Computed values

AgNi₂VS₄ in P4̄2m, #111, ε_biax = +1% in the (001) plane / HSE / maximum local spin moment 0.901 Bohr magnetons